rev-vdW-DF2 gives the elementary step *H<sub>2</sub>O → *OH + *H on Ru(0001) in the presence of 1.9 adsorbed MeCp per nm² (1.59 nm² of surface per periodic cell) an O-H bond length in the transition state (breaking bond) of 1.42 Å, a ν‡ (magnitude of the imaginary frequency, fixed slab) of 1160 cm^-1, a Bader charge on the adsorbate in the transition state (net) of -0.40 e and a ZPE correction to E<sub>a</sub>,fwd of -0.20 eV.